Calculated properties

N dangling bond (backed by two Si) with added H near the interface of Si₃N₄ on the polar faces of GaN, 1.8 Å inside the a-Si₃N₄ layer, measured from interface 2 with the N-face (0001̄) of GaN by HSE (remark: one site in one model; a lower structure may be missing; not checked against measurements) → Eb (>0 bound) vs. interstitial H at 1.8 Å in a-Si₃N₄, EF at mid-gap of GaN 0.36 eV, H binding energy (positive if bound) relative to interstitial H 1.8 Å into amorphous Si₃N₄, Fermi level at the CBM of GaN 0.36 eV